Computed values

compound; space group; case; method; remark; lowest phonon scattering resonance frequency (sharp or broad) from phase-shift analysis [THz]
3C-SiC; F-43m; interstitial Mg, charge +2; r2SCAN + T-matrix; "not checked against measurements; the defect's scattering is probably a little low; a charged defect's resonance can depend on the cell's size"; 12
bixbyite In₂O₃; Ia3̄; Al substituting for In, indium site of S₆ point symmetry, uncharged defect; r2SCAN + T-matrix; not checked against measurements; 4.8
diamond cubic Si; Fd-3m; Sn on Si's site, neutral; HSE06 (partly with r2SCAN force constants) + T-matrix; not checked against measurements; 2.7
cubic diamond (C); -; substitutional Cr dopant, neutral defect with 2 unpaired electrons; r2SCAN + T-matrix; "not checked against measurements; leaves out scattering by the defect's spin or reorientation"; 7.4
rutile SnO₂; -; Mo substituting for Sn, in the q = +2 charge state; HSE06 (partly with r2SCAN force constants) + T-matrix; "not checked against measurements; the defect's scattering is probably a little low; a charged defect's resonance can depend on the cell's size; the change in the bonds probably reaches beyond the atoms calculated"; 1.7
wurtzite AlN; P63mc; interstitial Ni, charge +1, 1 unpaired electron; PBEsol (partly with r2SCAN force constants) + T-matrix; "not checked against measurements; the defect's scattering is probably a little low; a charged defect's resonance can depend on the cell's size; leaves out scattering by the defect's spin or reorientation; sensitive to a small gap between the defect's levels"; 2.3
cubic BAs; F-43m; Mo on B's site, neutral, 1 unpaired electron; HSE06 (partly with r2SCAN force constants) + T-matrix; "not checked against measurements; leaves out scattering by the defect's spin or reorientation; rough, as its electronic state depends on the k-points"; 2.8
gallium arsenide (GaAs); -; interstitial P atom, in the q = -1 charge state; PBEsol (partly with r2SCAN force constants) + T-matrix; "not checked against measurements; the defect's scattering is probably a little low; a charged defect's resonance can depend on the cell's size; from a small supercell, whose images affect the defect strongly"; 1.5
magnesium oxide (MgO); -; B substituting for O, neutral defect with 3 unpaired electrons; HSE06 (partly with r2SCAN force constants) + T-matrix; "not checked against measurements; leaves out scattering by the defect's spin or reorientation"; 9.9
zinc oxide (ZnO); -; Ta substituting for Zn, in the q = +3 charge state; PBEsol (partly with r2SCAN force constants) + T-matrix; "not checked against measurements; the defect's scattering is probably a little low; a charged defect's resonance can depend on the cell's size"; 1.3
BN; F-43m; Sb on B's site, charge +2; HSE06 (partly with r2SCAN force constants) + T-matrix; "not checked against measurements; the defect's scattering is probably a little low; a charged defect's resonance can depend on the cell's size; from a small supercell, whose images affect the defect strongly"; 5.7
tetragonal GeO₂; -; Sb substituting for Ge, in the q = +1 charge state; PBEsol (partly with r2SCAN force constants) + T-matrix; "not checked against measurements; the defect's scattering is probably a little low; a charged defect's resonance can depend on the cell's size"; 4.4
indium phosphide (InP); -; Fe substituting for In, neutral defect with 5 unpaired electrons; r2SCAN + T-matrix; "not checked against measurements; leaves out scattering by the defect's spin or reorientation"; 2.4
alpha-Al2O3; R-3c; Y on Al's site, neutral; PBEsol (partly with r2SCAN force constants) + T-matrix; not checked against measurements; 3.7
Ge; -; interstitial F atom, in the q = -1 charge state; PBEsol (partly with r2SCAN force constants) + T-matrix; "not checked against measurements; the host's gap nearly or wholly closes in this functional"; 2.0
alpha-Ga₂O₃; -; B substituting for Ga, relaxed off-site B configuration, +4 charge state; HSE06 (partly with r2SCAN force constants) + T-matrix; "not checked against measurements; the defect's scattering is probably a little low; a charged defect's resonance can depend on the cell's size; rough, as an atom is too loosely held to be harmonic"; 1.1